{"formula": "B1 BaO", "xc": "PBEsol", "B0 [GPa]": 78, "lab value": "bulk modulus 74.06 GPa (298 K, isothermal)"}
{"formula": "monoclinic SrNiZn", "sg": "C2/m", "xc": "r²SCAN", "B0 [GPa]": 46}
{"formula": "hexagonal MoAs", "sg": "P-6m2", "xc": "r2SCAN+rVV10", "B0 [GPa]": 202}
{"formula": "rhombohedral InSnTe2", "sg": "R-3m", "xc": "r2SCAN+rVV10", "B0 [GPa]": 48}